compound, case, theory, remark, highest harmonic wavenumber of H [cm-1], Bader charge of H [e]
hydrogen interstitial in low-density a-InGaZnO4 with a density of 5.24 g cm⁻³, "q = -1, d(H–Zn) = 1.64 Å, d(H–In) = 1.96 Å, d_min(H···O) = 2.74 Å", r²SCAN, a learned potential made the glass; this method's wavenumbers just missed their lab check, 1616, -0.46